Simulation summary

| compound | space group | case | theory | remark | result |
|---|---|---|---|---|---|
| ZrGeS3Te | P3m1 | on the lattice of ZrSnS3Te | DFT-LDA | - | density of states N(E) averaged over approximately EF ± 0.2 eV 0.206 states/eV per atom |
| CoAl5 | P4/mmm | - | r2SCAN meta-GGA | - | density of states N(E) averaged over approximately EF ± 0.2 eV 0.372 states/eV per atom; isotropically averaged Drude plasma energy 6.622 eV; ab-plane unscreened plasma frequency 7.126 eV; free-carrier plasma energy in the c direction 5.477 eV; direction-averaged ρλ 9.909 10⁻¹⁶ Ω m²; basal-plane resistivity scaling figure of merit (ρ0λ) 8.780 10⁻¹⁶ Ω m² |
| PtNiTe4 | C2/m | - | r2SCAN+D3(BJ) | - | density of states N(E) averaged over approximately EF ± 0.2 eV 0.469 states/eV per atom |
| ordered Ge₀.₂₅Si₀.₇₅ | R3̄ | +1% (0001) biaxial strain, out-of-plane dimension fixed | MS-B86bl | - | density of states N(E) averaged over approximately EF ± 0.2 eV 0.071 states/eV per atom; strain energy 2.210 meV/atom; mean in-plane stress σ∥ (positive = tensile) 1.913 GPa |
| δ-Al3Ni2 | P-3m1 | +0.75% shear strain between [0001] and [11-20] | DFT (PBEsol) | - | density of states N(E) averaged over approximately EF ± 0.2 eV 0.260 states/eV per atom; strain energy 0.215 meV/atom; shear stress component 0.696 GPa |
| Ta2NbB4 | Immm | - | DFT-LDA | - | density of states N(E) averaged over approximately EF ± 0.2 eV 0.271 states/eV per atom |
| IrB₄ | R3̄m | constrained to the NiB₄ lattice | optB88-vdW | - | density of states N(E) averaged over approximately EF ± 0.2 eV 0.335 states/eV per atom |
| VTaN₂ | Pmm2 | - | HSE06 hybrid DFT | - | density of states N(E) averaged over approximately EF ± 0.2 eV 0.040 states/eV per atom; G_VRH 271.1 GPa; aggregate Young's modulus Y (VRH) 650.0 GPa; VRH Poisson's ratio 0.199; longitudinal wave velocity of the polycrystalline aggregate 7.997 km/s; polycrystalline transverse sound velocity 4.904 km/s |
| Cr₃S₂ | I4/mmm | - | optB86b-vdW | - | density of states N(E) averaged over approximately EF ± 0.2 eV 1.168 states/eV per atom |
| CaCo₂SiGa | I4mm | constrained to the CaCo₂SiSb lattice | HSE06 hybrid DFT | - | density of states N(E) averaged over approximately EF ± 0.2 eV 0.370 states/eV per atom |
| NbW₄Ta₂ | R3̄m | - | optPBE-vdW | - | density of states N(E) averaged over approximately EF ± 0.2 eV 0.573 states/eV per atom |
| SnLiCo₂ | Fm3̄m | constrained to the Co₂FeSn lattice | r2SCAN+SOC | - | density of states N(E) averaged over approximately EF ± 0.2 eV 0.529 states/eV per atom; maximum spin magnetic moment on a single atom 0.007 μ_B |
| Sr3PdAs4 | Immm | +2.4% biaxial strain in the (001) plane, other dimensions held | SOGGA | - | density of states N(E) averaged over approximately EF ± 0.2 eV 0.307 states/eV per atom; strain energy 10.96 meV/atom; mean in-plane stress σ∥ (positive = tensile) 2.712 GPa |
| Mg2TiCd | P4/mmm | - | r2SCAN meta-GGA | not the ground state | density of states N(E) averaged over approximately EF ± 0.2 eV 0.497 states/eV per atom; Fermi velocity averaged over the Fermi surface 4.799 10⁵ m/s; spin polarisation near the Fermi level -11.55 %; maximum spin magnetic moment on a single atom 1.505 μ_B; isotropically averaged Drude plasma energy 4.679 eV; ab-plane unscreened plasma frequency 4.828 eV |
| ZnPt₂TiLa | I4̄m2 | (100)-plane biaxial strain: +2.25% | OFR2 | - | density of states N(E) averaged over approximately EF ± 0.2 eV 0.983 states/eV per atom |
| InAg₃Zr₄ | P4/mmm | - | BEEF-vdW | - | density of states N(E) averaged over approximately EF ± 0.2 eV 1.059 states/eV per atom |